compound & symmetry & case & functional & remark & result \\
\hline
hafnium oxide & Pca2$_1$ & carbon at the oxygen position neighboring zirconium at the hafnium position, charge -1, spin 1/2, on the O site with 4 Hf at a mean 2.18 Å, about C1 symmetry, nucleus: Hf with 7 O at 2.04 to 2.25 Å, 4.22 Å from the atom with the most spin & PBEsol on HSE06 geometries & this charge is never the stable one; the electron may be partly the host's own; the isotropic part lacks core polarization & isotropic component of the ¹⁷⁷Hf hyperfine tensor 11.2 MHz; ¹⁷⁷Hf dipolar HFC A$_{dip}$ (A∥ = A$_{iso}$ + 2A_dip) 0.74 MHz \\
alpha-quartz SiO2 & P3221 & P on Si's site next to interstitial H, net spin 1 μB at charge +1 and 0 μB at charge 0, in a metastable form at charge +1 & HSE06 + one-dimensional multiphonon theory & one charge is never the lowest (negative U); the carrier changes its orbital on the way; one vibration describes it poorly; from an extrapolated curve; such values missed their lab check badly, and real capture can be far faster & direct non-radiative multiphonon capture cross-section for holes at 300 K, defect initially in charge state 0 1.6e-15 cm²; direct non-radiative multiphonon capture cross-section for holes at 150 K, defect initially in charge state 0 2.3e-15 cm²; direct non-radiative multiphonon capture cross-section for holes at 450 K, defect initially in charge state 0 1.2e-15 cm²; hole trapping coefficient at 300 K via direct multiphonon emission, trap charge state 0 prior to capture 8.8e-09 cm³/s; thermal activation energy of σ$_p$ near 300 K, hole capture by the defect in charge state 0 -0.02 eV \\